PBEsol gives orthorhombic ordered In0.75Ga0.25As (Amm2) (biaxially strained by +3% in the (001) plane) an energy difference ΔE with respect to the unstrained lattice of 14.13 meV/atom and an average of the two in-plane principal stresses (tension taken as positive) of 2.628 GPa.

r2SCAN predicts that trigonal Cd3Mg3S2Se4 (P3m1) (-3% [11-20] uniaxial strain, lateral dimensions fixed) has a theoretical E_gap of 1.73 eV.